[rev-vdW-DF2] Ni(dmap)2 adsorbed on Al/Ni-terminated NiAl(110) precovered with 1.2 dmap per nm², 1.64 nm² cell, dmap: 1-dimethylamino-2-propoxide (remark: the layer has a lower arrangement that the search missed; the search may have missed a lower arrangement of the layer): smallest bond length between O of the adsorbate and Al of the surface = 1.86 Å, longest C-C bond length in the adsorbate = 1.53 Å, longest Ni-O bond length in the adsorbate = 2.06 Å, C–O bond length in the adsorbate = 1.42 Å, longest Ni-N bond length in the adsorbate = 2.20 Å, longest C-N bond length in the adsorbate = 1.49 Å
[rev-vdW-DF2] H2O adsorbed on (110)-oriented, Al/Rh-terminated RhAl after prior adsorption of 8.9 O atoms per nm², 1.01 nm² cell (remark: the surface itself rearranges; may include a further rebuilding of the surface): smallest bond length between O of the adsorbate and Al of the surface = 1.96 Å, O–H bond length in the adsorbate = 0.99 Å
[rev-vdW-DF2] CF3CHCHC(CF3)O adsorbed on Al/Cu-terminated θ-CuAl2 (101) slab (remark: the surface itself rearranges): smallest bond length between O of the adsorbate and Al of the surface = 1.79 Å, smallest bond length between C of the adsorbate and Al of the surface = 2.08 Å, O–C bond length in the adsorbate = 1.36 Å, longest C-C bond length in the adsorbate = 1.51 Å, longest C-F bond length in the adsorbate = 1.38 Å